First-principles data

formula; space group; case; method; remark; result
In-Ga-O in the amorphous phase (In:Ga at. ratio 1:1); -; "Ga atom (bonded to 5 O; 3.44 Å from the defect) at an O vacancy holding one H (charge -1; as H on metal; the missing O was bonded to 3 In and 1 Ga; nearest metals Ga at 1.9 Å, In at 2.4 Å, In at 2.6 Å, In at 2.7 Å and In at 3.1 Å)"; LAK on r2SCAN geometries; "such values missed their lab check; a learned potential made the glass; it may ionize in a larger cell; metals trap two of the electrons, and in HSE06 such forms are almost never as stable as charge +1; includes a lasting rearrangement of the glass"; nuclear quadrupole coupling constant C_Q of ⁷¹Ga 19.3 MHz
bare wurtzite ZnO(10-10); -; Cl atom (bonded to Mo, and to Zn of the surface) of intact adsorbed MoO2Cl2, coverage 0.75 per nm²; r2SCAN on r2SCAN+rVV10 geometries; "partly dissociated, with a bond stretched by over 18%; at best metastable, as a reacted form is lower"; "atoms-in-molecules (AIM) charge on Cl in the ground state -0.61 e; Bader charge of Cl with the core hole (hole charge included) 0.05 e; increase in the adsorbate's Bader electron population with the core hole (an overestimate of the charge transfer) 0.27"
sinoite (disilicon dinitride oxide); -; B_Si–C_N complex, charge -1, spin 1/2, about C1 symmetry, nucleus: Si with 1 O at 1.64 Å, 2 N at 1.73 to 1.74 Å and 1 C at 1.81 Å, 1.81 Å from the atom with the most spin; r2SCAN on HSE06 geometries; -; Voronoi atomic spin population ρ 0.021 electrons
monoclinic HfO2; P21/c; S on O's site next to a vacancy of O, charge -2, on the O site with 3 Hf at 2.04 to 2.14 Å; r²SCAN; -; "Bader charge on a single Hf atom at 1.8 Å from the defect centre 2.16 e; Bader charge on a single O atom at 2.5 Å from the defect centre -1.31 e; Bader charge on a single Hf atom at 2.5 Å from the defect centre 2.23 e; q_Bader(Hf) for one atom 2.6 Å from the defect center (lower of 2 distinct values at this distance) 2.23 e; Bader charge of one Hf atom 2.6 Å from the defect center (higher value of the 2 types at that distance) 2.45 e; Bader charge on a single O atom at 2.7 Å from the defect centre -1.33 e"